Computed values

ordered Zr0.5Ti0.5Ta2Si6 in P2, lattice fixed to that of ZrTiV4Si12 | PBEsol | calculated E_g: 0.00 eV
Ti4CN3 in Pm-3m, at a pressure of 7.5 GPa | PBEsol | calculated E_g: 0.00 eV